{"compound": "CuAu-I ordered InGaAs2", "space_group": "P-4m2", "method": "AMSET without the carriers' screening of phonons (r2SCAN's bands fitted to HSE06's, with spin-orbit coupling)", "μ_h (AMSET, 300 K) [cm² V⁻¹ s⁻¹]": 354, "maximum p-type power factor at room temperature from AMSET [μW/(cm K²)]": 16.8, "Seebeck coefficient calculated with AMSET at room temperature and a hole concentration of 10¹⁹ cm⁻³ [μV/K]": 217, "peak p-type ZT at room temperature with an assumed lattice thermal conductivity": 0.30, "μ_h (AMSET, 300 K, second-best axis) [cm² V⁻¹ s⁻¹]": 415, "intrinsic hole–polar-phonon scattering rate at room temperature [per ps]": 13.1}
{"compound": "Bi2OSe2", "space_group": "P4/nmm", "method": "AMSET without the carriers' screening of phonons (r2SCAN's bands fitted to HSE06's, with spin-orbit coupling)", "μ_h (AMSET, 300 K) [cm² V⁻¹ s⁻¹]": 141, "maximum p-type power factor at room temperature from AMSET [μW/(cm K²)]": 14.9, "Seebeck coefficient calculated with AMSET at room temperature and a hole concentration of 10¹⁹ cm⁻³ [μV/K]": 248, "peak p-type ZT at room temperature with an assumed lattice thermal conductivity": 0.35, "μ_h (AMSET, 300 K, second-best axis) [cm² V⁻¹ s⁻¹]": 211, "intrinsic hole–polar-phonon scattering rate at room temperature [per ps]": 71.5}